Computed values

Task: estimate the r2SCAN+rVV10 result for C2H6CsNO4S2 (P21/c).
Answer: E above hull 210 meV atom⁻¹, energy of cohesion 4.02 eV/atom and ρ_calc 2.52 g/cm³

Task: estimate the DFT-r2SCAN result for ordered Cs0.75Na0.25Ge (Cmcm, No. 63).
Answer: E above hull 0.0 meV atom⁻¹, energy of cohesion 2.63 eV/atom and ρ_calc 4.09 g/cm³